Calculated properties

pristine Cu(111), reaction HfCp(NMe2)3 → Hf(C5H5)(NMe2)2* + NMe2* (HfCp(NMe2)3 = (cyclopentadienyl)tris(dimethylamido)hafnium) at a full inhibitor layer of butanethiol (bound by BuSH → C4H9S* + ½ H2; 6.1 per nm²), 1.48 nm² cell, gas at 10 Pa | transition-state theory on optB88-vdW//r2SCAN+rVV10 (remark: not checked against measurements; a surface atom is drawn up, over an unknown barrier; from a constrained structure, not a true saddle; includes a rearrangement of the surface; the final products' energy is unknown; the inhibitors move aside, over an unknown barrier; with estimated vibrations) | log10 of the net rate per site in s⁻¹, ignoring competing reactions (150 °C): -26.4 | log10 of the net rate per site in s⁻¹, ignoring competing reactions (250 °C): -22.4 | log10 of the net rate per site in s⁻¹, ignoring competing reactions (350 °C): -19.7